{"compound": "tantalum nitride", "space_group": "P-62m", "system": "Na solute, chemical potentials bounded by the elemental phases or spontaneous vacancy formation, competing compounds not considered", "method": "RPBE on r2SCAN geometries", "remark": "the same calculation in r2SCAN missed its lab check; may not be converged with the cell's size; this route is in doubt", "equilibrium activation energy of diffusion by Ta vacancies, from its most stable site (Ta-rich) [eV]": 6.38, "equilibrium activation energy of diffusion by Ta vacancies, from its most stable site (N-rich) [eV]": 4.41}